## Cs2TaOBr5 (I4mm, tetragonal)
LDA results
ΔHf: -2.08 eV per atom

## MgCd2HgS4 (P3m1, trigonal)
PBEsol results
remark: doubtful
static k value: 10.9